DFT (PBEsol) gives (Sr, Ge)-codoped w-GaN with Sr on 4.17% and Ge on 4.17% of cation sites (zero pressure, one Ga44Sr2Ge2N48 SQS) (remark: not checked against measurements) a stiffened longitudinal acoustic velocity along c of 7.64 km/s. PBEsol ΔSCF on r2SCAN+rVV10 geometries predicts that a surface Ta atom (bonded to 5 N, and to Cl and Zr of the adsorbate; 0.5 Å below the adsorbate-free surface's top heavy atom; one of 2 alike) beside intact adsorbed ZrCl4 on clean c-TaN(100) with a distorted structure (adsorbed at a surface density of 0.65 × 10¹⁴ per cm²) (remark: its lab check passed, but had no case like this; the thin slab distorts; the surface is metastable, as it has a lower form; the slab is probably too thin, so it may be 0.4 eV off) has a Ta 4f7/2 binding energy shift relative to the substrate peak of -0.20 eV. HSE06 hybrid DFT gives interstitial C in ferroelectric LiTaO3 (R3c) (remark: a lower state may be missing; a charge may not be stable; this method missed its lab check on levels) a ZPL (h⁺ capture at q = -1) of 4.31 eV, a relaxation energy for hole capture in charge state -1 of 1.17 eV, a mean energy of the phonons coupled to hole capture by a centre of charge -1 of 96 meV, a lower bound on the Huang–Rhys factor S for hole capture in charge state -1 of 12.2, a classical activation barrier to radiationless hole capture at a centre of charge -1 of 2.12 eV and an emission peak energy for radiative hole capture in charge state -1 of 3.14 eV. rev-vdW-DF2 gives a bilayer of H-WSTe (S-W-Te from the bottom) in AbA BcB stacking (stacking sequence read from the bottom up, capital letters denote anions) (remark: not checked against measurements; rough, as the gap is nearly or fully closed; sensitive to the choice of valence shells) an interlayer distance between facing atomic planes of 3.187 Å. r2SCAN+rVV10 gives polar orthorhombic (Pca21) Hf0.5Zr0.5O2 with Y on 6.25% of the cation sites and H on 3.12% of the anion sites (stress-free, one quasi-random Hf15Zr15Y2O62H2 cell) a mass density of 8.019 g cm⁻³ and an effective frequency of the polar phonons of 313 cm-1. a mean-field microkinetic model on rev-vdW-DF2 (worse than guessing on published processes) predicts that thermal MoO2Cl2/SiH3Cl ALD of MoSi2 on tetragonal MoSi2(110) with Mo/Si termination (doses: 10 Pa for 2 s then 100 Pa for 10 s, with 5 s purges) (remark: this model missed its lab check; some by-products' volatility is assumed; no growth of MoSi2, with solid SiO2 favoured; that may be false, as this functional puts deposition too far uphill) has a net Mo deposition per ALD cycle at 100 °C of 0.00 atoms/nm², a net Si deposition per ALD cycle at 100 °C of 0.00 atoms/nm², a net Mo deposition per ALD cycle at 200 °C of 0.0093 atoms/nm², a net Si deposition per ALD cycle at 200 °C of 0.019 atoms/nm², a net Mo deposition per ALD cycle at 300 °C of 0.00 atoms/nm² and a net Si deposition per ALD cycle at 300 °C of 0.00 atoms/nm². G0W0@ωB97X-D3(BJ)//ωB97X-D3(BJ) predicts that gaseous TaCl4(NH2) (name: amidotetrachlorotantalum) (remark: not checked against measurements) has an E_B of occupied level 13 (numbered from the HOMO, degenerate levels grouped) of 25.4 eV and an E_B of occupied level 14 (numbered from the HOMO, degenerate levels grouped) of 27.2 eV. harmonic transition-state theory on optB88-vdW//rev-vdW-DF2 predicts that the dissociation of adsorbed Ta(CH3)3Cl2 into adsorbed Ta(CH3)3Cl and adsorbed Cl on the Si-terminated (10-12) surface of TaSi2 precovered with 7.9 Cl per nm² (in-plane cell area 1.53 nm²) (remark: the same calculation in rev-vdW-DF2 missed its lab check on clean surfaces' barriers; the surface itself rearranges; the layer rearranges into a lower form than its reference; the layer has a lower arrangement that the search missed; counts from the reactant's rearranged layer; the top may be too high, as its layer is in a higher form than the reactant's; may include a further rebuilding of the surface; no saddle was found on the path; may be too fast, as any rise to the separated fragments isn't counted) has a log10 of the forward rate coefficient in s⁻¹ at 200 °C of 2.1, a log10 of the forward rate coefficient in s⁻¹ at 300 °C of 4.4 and a log10 of the forward rate coefficient in s⁻¹ at 400 °C of 6.0. r2SCAN+rVV10 gives one O atom on a suspended h-BN monolayer with a N-centred tetravacancy (the N and its three nearest neighbours removed) (sitting at the deepest site available to it) (remark: bonds of the sheet break open) a distance from the midplane of the sheet of 0.01 Å, a Bader charge on O of -0.27 e, a magnetic moment on O within the projector augmented-wave sphere of 0.28 μB, a shortest distance between the guest O and the N atoms of the sheet of 1.39 Å, a largest atomic shift in the 2D host lattice of 0.38 Å and a net spin moment of 2 μB. PBEsol (partly with r2SCAN force constants) + T-matrix and Boltzmann transport predicts that a substitutional Ta impurity at the In site in ZnInGaO4 (No. 160) (modeled as ordered, q = +2 defects at 1E20/cm³, no phonon scattering by electrons or holes) (remark: the same calculation in r2SCAN missed its lab check on dopants that give free carriers; the defect's scattering is probably a little low; the real, disordered material conducts heat much less well) has a mean phonon-defect scattering rate at 1 THz (force-constant perturbation only) of 0.31 ns⁻¹, a mean phonon-defect scattering rate at 1.5 THz (force-constant perturbation only) of 2.4 ns⁻¹ and a mean phonon-defect scattering rate at 2 THz (force-constant perturbation only) of 48 ns⁻¹. r2SCAN meta-GGA gives Y_i in a-C:H with 36 at.% H (total charge +1, sample mean over the set of cells) (remark: the glass is a bond-switching model; an electronic state is unsure) an Y Bader charge, transition-state configuration of migration of 1.87 e, a net spin moment at the migration saddle point of 0.0 μB, a nearest-neighbour distance of Y at the migration saddle point of 1.92 Å and a glass strain energy at the top of the migration barrier of 2.69 eV. HSE06 + one-dimensional multiphonon theory gives a substitutional W impurity at the Al site in corundum (Al2O3) (μ_tot(q = 0) = 3 μB, μ_tot(q = -1) = 2 μB) (remark: a lower electronic state was found; a lower state was found; other routes probably dominate; such values missed their lab check badly, and real capture can be far faster) a σ_n(T = 300 K) for direct multiphonon capture of an electron at a defect of charge 0 of 2.7e-17 cm², a σ_n(T = 150 K) for direct multiphonon capture of an electron at a defect of charge 0 of 4.1e-17 cm², a σ_n(T = 450 K) for direct multiphonon capture of an electron at a defect of charge 0 of 2.1e-17 cm², an electron capture coefficient C_n at 300 K by direct multiphonon capture, initial charge state 0 of 5.1e-10 cm³/s and an E_a of the electron capture cross section around 300 K, defect initially in charge state 0 of -0.02 eV. optB88-vdW//rev-vdW-DF2 predicts that bond cleavage in SiI3OCH3* to yield CH3O* and SiI3* on the Si-terminated HfSi(210) slab (bulk cell with b < c < a) (remark: not checked against measurements; an adsorbate has partly split) has a reaction energy for separately adsorbed reactants and products of -0.64 eV. transition-state theory on HSE06-D3(BJ)//r2SCAN+rVV10 predicts that the reaction AsH2* → AsH* + H* (decomposition of an adsorbed fragment; the group's H moves to a surface P atom that is three or more bonds from its site) at two bonded surface atoms (In-AsH2 and P-H) on otherwise clean (110)-oriented InP surface (A = 1.47 nm² per surface cell) (remark: r2SCAN+rVV10 missed its lab check on barriers) has a log k (base 10, s⁻¹), 400 °C of 3.2, a log k (base 10, s⁻¹), 550 °C of 4.8 and a log k (base 10, s⁻¹), 700 °C of 5.9. LAK ΔSCF on r2SCAN geometries predicts that a Ga atom (neighbours O at 1.85, 1.90 and 1.98 Å; H at 1.57 Å; nearest metal Ga at 3.10 Å; 1.57 Å from the defect) at interstitial H (charge -1; as H on metal; nearest metals Ga at 1.6 Å, In at 2.5 Å, In at 2.8 Å, In at 3.0 Å and Ga at 3.2 Å) in amorphous In-Ga oxide (In:Ga = 2:1) (remark: not checked against measurements; a learned potential made the glass; usually not the lowest form at this charge; without the cell's charged background, about 0.2 eV higher per unit of positive charge) has a Ga 2p XPS binding energy shift vs. the mean over Ga atoms in the defect-free film of -0.30 eV. HSE06 hybrid DFT gives oxygen interstitial close to the amorphous La2O3/amorphous SiO2 interface (4.4 Å into the amorphous La2O3 from interface 1, bonded to 2 La + 1 Si at charge +2, bonded to 2 La + 1 Si at charge -2, Fermi level at the VBM of amorphous La2O3, against O2 molecules) (remark: one site in one model; includes a wider rearrangement of the stack; the defect moves or rebonds away from this site; its depth differs with its charge; not checked against measurements) a formation energy for a defect charge of -2 of 3.30 eV. r2SCAN-D4//ωB97X-D3(BJ) predicts that the protolytic ligand substitution of TaI5(g) with (CH3)2NNH2(g) that produces Ta(CH3N(CH3)NH)I4(g) and releases HI(g) (remark: the same calculation in ωB97M-V missed its lab check on activation energies) has a singlet TS enthalpy at 298 K with respect to the isolated reactants (step 2 of 2) of -41.0 kJ mol⁻¹. r2SCAN meta-GGA gives Sn diffusing by the vacancy mechanism in Ni2Al3 (No. 164) (on the Al sublattice, in a pair with one Al vacancy) a Bader charge on Sn at the saddle point of -0.09 e, a transition-state tin magnetic moment of 0 μB, a defect relaxation volume in the saddle-point configuration of 4.0 Å3, a nearest tin-nickel distance at the transition state of 2.47 Å and a nearest tin-aluminum distance at the transition state of 2.79 Å. B2GP-PLYP-D3(BJ)//ωB97X-D3(BJ) predicts that the gas-phase ion-pair formation e⁻ + GaCl2(SMe) → GaCl2⁻ + SMe⁺ (rearranged) + e⁻ (remark: not checked against measurements) has a thermodynamic energy threshold E_thr at 0 K of 8.16 eV. HSE06 ΔSCF on r2SCAN+rVV10 geometries gives an N atom (in N2, which has no bond to the surface; bonded to N; one of 2 alike) of reacted N2O (split into N2 (with no bond to the surface) and O (on Ga)) on bare GaAs(110) (coverage 0.74 per nm²) (remark: its lab check passed, but had no case like this; other products may be lower; less sure, as electrons probably drifted into a level that the hole pulls down; a charge-transfer final state, so the main line may lie higher) a binding energy E_b of the nitrogen 1s level with respect to the vacuum level of the surface without adsorbates (calibrated to one measured line) of 406.72 eV. r2SCAN+rVV10 gives the etch step (*C)3Si• + Br2(g) → (*C)3SiBr + Br(g) (the dangling bond taking Br from Br2) on hydrogen-terminated 4H-SiC(0001) with one Si-H bond per top-layer Si atom (simulation cell of 0.98 nm²) (remark: on the hexagonally stacked one of this polytype's two terraces; without the halogen atom's spin-orbit coupling) a vibrational zero-point energy of the separated products relative to that of the separated reactants of 0.02 eV. r2SCAN on r2SCAN+rVV10 geometries gives a surface Zr atom (bonded to 6 O, and to Cl of the adsorbate; 1.1 Å below the adsorbate-free surface's top heavy atom) beside reacted SiMe3Cl (split into C3H9Si (on O) and Cl (on Zr)) on monoclinic ZrO2(001) hydroxylated to 7.5 bridged OH groups/nm² (adsorbed at a surface density of 0.93 × 10¹⁴ per cm²) (remark: other products may be lower) a ground-state Bader charge of Zr of 2.64 e and a Zr Bader charge (core-hole state, incl. hole charge) of 2.68 e. LAK ΔSCF on r2SCAN geometries predicts that an N atom (bonded to 3 Ti at 1.93 to 2.00 Å and 1 Hf at 2.08 Å; 2.3 Å from the defect's centre; 0.7 Å outside the electrode's outer plane that the polarization points towards) at interstitial F (1.6 Å into the electrode from the electrode's outer plane that the polarization points towards) in a stack of orthorhombic Hf0.5Zr0.5O2 between TiN(111) electrodes with 5.6 more O per nm² (remark: atoms' shifts narrowly missed their lab check; one small model of the interface; the oxide has a head-to-head domain wall; includes a wider rearrangement of the stack; atoms move off their sites; the defect has rebonded away from its first site) has a Fermi-level-referenced N 1s binding energy (calibrated with one measured line) of 395.89 eV and a N 1s core-electron binding energy (CEBE) minus its mean inside the electrode without the defect of -1.01 eV. r2SCAN+rVV10 on rev-vdW-DF2 geometries gives an ordered monolayer of the carboxylic acid C13H10O2 (R-COOH → RCOO* + ½ H2, R = biphenyl-4-yl) on unmodified RuAl (110) surface (remark: not checked against measurements; r2SCAN+rVV10's magnetism here may be an artefact; a small difference, which magnifies errors) a grafting energy per additional molecule between grafting densities of 3.19 and 3.99 nm⁻² (negative = favourable) of -2.6 eV.